Computed values

With r2SCAN meta-GGA, we obtain for tetragonal CaSn2Te3 (space group P4/mmm) a density of 5.61 g/cm³, an E_compound − E_competing phases of 9 meV/atom and a crystal binding energy relative to isolated atoms of 3.37 eV per atom.
Calculations on the (331) surface of Heusler Ru2TaGa (space group Fm-3m) with r2SCAN+rVV10 yield a surface energy per unit area of 3.33 J/m^2.
With r2SCAN+rVV10, we obtain for rhombohedral Bi2Se3 (space group R-3m) a density of 7.48 g/cm³, an E_compound − E_competing phases of -72 meV/atom and a crystal binding energy relative to isolated atoms of 3.08 eV per atom. In the lab, it shows a density of 7.68 g/cm³ (paraguanajuatite, single crystal) and a cohesive energy of 2.62 eV per atom (heats of formation).
Calculations on MgB2C2 (space group R-3c) with r2SCAN meta-GGA yield an average volume per atom of 9.5 Å3/atom.
Calculations on the neutral O vacancy in rhombohedral BiAlO3 (space group R-3) with r2SCAN meta-GGA yield a change in total cell magnetization due to one vacancy of 0.00 μB.
Calculations on hexagonal AgTiTa6S14 (space group P63/m) with r2SCAN meta-GGA yield an average volume per atom of 20.5 Å3/atom.
With r2SCAN meta-GGA, we obtain for interstitial O in Ti2Ge (space group P-62m) a binding energy of a single interstitial O atom of 3.90 eV, a relaxation volume of one O interstitial of 6.9 Å³ and a change in the cell's net magnetic moment due to a single oxygen interstitial of 0.00 μB.
With r2SCAN meta-GGA, we obtain for orthorhombic NiPt2Sn6 (space group Immm) a shear modulus of 30 GPa and a Young modulus of 83 GPa.
Calculations on a H interstitial defect in tetragonal CuBe2InTe4 (space group I-4) with r2SCAN+rVV10, against HSE06's band edges yield a donor ionisation energy (EC − ED) of 0.86 eV, an acceptor charge transition level referenced to the VBM of 0.80 eV, a distance of the deepest charge transition level from the closer band edge of 0.80 eV and an E_f(H_i⁺, EF = E_VBM) of 1.24 eV.
With DFT (PBEsol), we obtain for the (110) face of cubic LiCuAl2 (space group F-43m) a surface energy per unit area of 0.84 J/m^2.
With r2SCAN meta-GGA, we obtain for the (110) surface of ScCoGa (space group Pnma) a surface energy per unit area of 1.67 J/m^2.
With r2SCAN meta-GGA, we obtain for the (311) surface of Ti3TaIr2O (space group Fd-3m) a surface energy per unit area of 2.46 J/m^2.
With r2SCAN meta-GGA, we obtain for Li48AgO22N (space group Pm) (no spin) an average volume per atom of 8.1 Å3/atom.
With RPBE, we obtain for the (108) surface of Mg8TiHg7 (space group P4mm) an energy of hydrogen adsorption with the revised Perdew–Burke–Ernzerhof (RPBE) functional of -0.42 eV.
With HSE06 hybrid DFT, we obtain for Ge2TeO6 (space group P31m) a calculated minimum direct energy gap of 3.27 eV.
Calculations on the (001) face of orthorhombic Li2NbO3 (space group Immm) with r2SCAN meta-GGA yield a surface energy per unit area of 1.01 J/m^2.
With r2SCAN meta-GGA, we obtain for BaZr8Te9 (space group P-6m2) (remark: the magnetic order is undecided) a net magnetization of 0.01 μ_B/atom.
With r2SCAN meta-GGA, we obtain for tetragonal NbMn2Co4Sb4 (space group P4/mmm) a density of 7.24 g/cm³, an E_compound − E_competing phases of 215 meV/atom, a crystal binding energy relative to isolated atoms of 3.84 eV per atom and a density of states at the Fermi level of 0.24 per eV per atom.
With r2SCAN meta-GGA, we obtain for CoBe3Zn2 (space group R-3m) an average volume per atom of 10.0 Å3/atom.
Calculations on hexagonal ordered Hf0.25Ti0.75N (space group P63/mmc) with r2SCAN meta-GGA yield a density of 7.84 g/cm³, an E_compound − E_competing phases of 34 meV/atom, a crystal binding energy relative to isolated atoms of 6.85 eV per atom and a density of states at the Fermi level of 0.36 per eV per atom.
With HSE06 hybrid DFT, we obtain for tetragonal LuGeO3 (space group P41212) a calculated minimum direct energy gap of 4.94 eV and a calculated band gap with SOC of 4.91 eV.
Calculations on Sc6WO12 (space group R-3) with r2SCAN meta-GGA yield a net magnetization of 0.00 μ_B/atom.
Calculations on Co4Pt20SiP3 (space group P4/mmm) with r2SCAN meta-GGA yield a shear modulus of 85 GPa and a Young modulus of 227 GPa.
With r2SCAN meta-GGA, we obtain for Cu7Ga8 (space group Pm-3m) an average volume per atom of 14.0 Å3/atom.
With r2SCAN meta-GGA, we obtain for trigonal Ho14Si3As13 (space group P-3m1) an average volume per atom of 23.4 Å3/atom.
Calculations on tetragonal Hf5Te4 (space group I4/m) with DFT (PBEsol) yield an incompressibility of 86 GPa.
With r2SCAN+rVV10, we obtain for tetragonal GaGeSe4 (space group I-42m) a density of 4.88 g/cm³, an E_compound − E_competing phases of 81 meV/atom, a crystal binding energy relative to isolated atoms of 3.34 eV per atom and a density of states at the Fermi level of 0.50 per eV per atom.
Calculations on rhombohedral ordered CdSe0.25S0.75 (space group R-3m) with r2SCAN meta-GGA yield a calculated VBM–CBM gap of 0.31 eV.
With HSEsol, we obtain for ZnBeSe2 (space group Pmc21) a calculated VBM–CBM gap of 3.28 eV.
Calculations on the (102) face of tetragonal ordered NiGa0.5Al0.5 (space group P4/mmm) with RPBE yield an adsorption energy of CH3 calculated with the RPBE functional of 1.07 eV.
Calculations on monoclinic ordered In2Te0.5Se2.5 (space group P2) with r2SCAN+rVV10 yield an enthalpy of formation of -0.60 eV per atom.
Calculations on the (100) face of cubic FeGa4 (space group Im-3m) with r2SCAN meta-GGA yield a surface energy per unit area of 1.31 J/m^2.